{"formula": "germanium at the coincidence-lattice interface of iridium (111) with the oxygen-terminated (0001) face of α-quartz SiO2", "case": "substituting on the most open Ir site, one solute atom per 0.83 nm², matched at 13:4 surface cells, rotated by 13.9°, SiO2 strained by -0.4% and -0.4%", "xc": "r2SCAN", "remark": "not checked against measurements; an idealized interface, with no sites tried inside the SiO2; the partner has distorted; may depend strongly on the coverage", "solute binding energy relative to a substitutional site in bulk Ir, negative if bound [eV]": -1.64}
{"formula": "Zn2SnO4 (P4122), with 25% of Sn replaced by Ce (3.1 × 10^21 cm^-3)", "case": "periodic array of neutral dopants, at the undoped r2SCAN lattice, no spin-orbit coupling", "xc": "HSE06 on r²SCAN geometries", "remark": "not checked against measurements", "change in energy with doping of the lowest level arising from valence band edge splitting [eV]": -0.042, "spectral weight in the lowest-energy level arising from valence band edge splitting [%]": 44, "doping shift ΔEv of the second-lowest-energy component of the split VB edge [eV]": 0.017, "spectral weight of the second-lowest VBM-derived level [%]": 11, "doping-induced energy shift of the 3rd-lowest sublevel of the split valence band edge [eV]": 0.058, "spectral weight of the third-lowest split valence-band-edge level [%]": 38}
{"formula": "Mo2C", "sg": "Pbcn", "case": "Ta at the Mo position (Ta_Mo)", "xc": "optB86b-vdW on r²SCAN geometries", "remark": "not checked against measurements", "dissolution energy of Ta with elemental bulk Ta and Mo as reference states [eV]": -0.78}
{"formula": "polar orthorhombic (Pca21) Hf0.25Zr0.75O2 with Si on 6.25% of the cation sites", "case": "stress-free, one quasi-random Zr23Hf7Si2O64 cell", "xc": "LDA", "remark": "not checked against measurements; a more distorted form of the stress-free polar phase is lower", "average high-frequency dielectric constant ε∞": 5.31}
{"formula": "cubic diamond (C)", "case": "S–vacancy pair (S_C–V_C), charge -2, atom: C with 3 C at 1.51 to 1.52 Å and 1 S at 2.00 Å, 2.0 Å from the defect", "xc": "HSE06 ΔSCF on r²SCAN geometries", "remark": "such values missed their lab check; one k-point can split like atoms by about 0.3 eV", "C 1s core-electron binding energy shift (ΔCEBE) relative to the pristine lattice [eV]": -3.52}
{"formula": "initially bare TiN(100), then modified (N replaced by 2 O: 11.2 per nm²)", "case": "recoil ejection of TiO from the surface, kick along the outward normal to the group TiO as a whole with ligands that it shared with its neighbours, which has 4 Ti-O and 2 O-Ti bonds to the surface and whose Ti lies 0.44 Å below the highest atom, 0.71 nm² cell at 0 K, one trajectory after a recoil of 11.08 eV", "xc": "r²SCAN molecular dynamics", "net potential-energy increase ΔEp after 9.19 fs [eV]": 1.26, "net potential-energy increase ΔEp after 19.46 fs [eV]": 2.78, "net potential-energy increase ΔEp after 30.88 fs [eV]": 4.49, "net potential-energy increase ΔEp after 44.63 fs [eV]": 6.16, "net potential-energy increase ΔEp after 61.09 fs [eV]": 7.60, "net potential-energy increase ΔEp after 83.55 fs [eV]": 8.08}
{"formula": "(0001)-oriented wurtzite ZnO between shorted (111)-oriented nickel electrodes", "case": "8 cation planes thick, fcc Ni strained to fit the film, abrupt single-domain model", "xc": "LDA on r²SCAN+rVV10 geometries", "remark": "not checked against measurements; a band edge is near the Fermi level in r2SCAN+rVV10, so carriers may spill into the film", "internal electric field along the film normal (positive along the polarization) [MV/cm]": 3.6}
{"formula": "Mo((CH3)3CN)2(N(CH3)2)2* → Mo((CH3)3CN)2(CH3NCH2)(N(CH3)2)* + H* on Mo(321) with 5.4 CH3/nm² preadsorbed", "case": "1.67 nm² cell", "xc": "harmonic transition-state theory on r²SCAN+rVV10//rev-vdW-DF2", "remark": "the same calculation in rev-vdW-DF2 missed its lab check on clean surfaces' barriers; the layer rearranges into a higher form than its reference, and a lower one may exist; an adsorbed state may be short-lived; the barrier may be far too high, as the path may not begin at the reactant's lowest pose; the search may have missed a lower arrangement of the layer; may be too fast, as any rise to the separated fragments isn't counted", "log10(k1/s⁻¹), forward step, T = 200 °C": 2.2, "log10(k1/s⁻¹), forward step, T = 300 °C": 4.0, "log10(k1/s⁻¹), forward step, T = 400 °C": 5.3}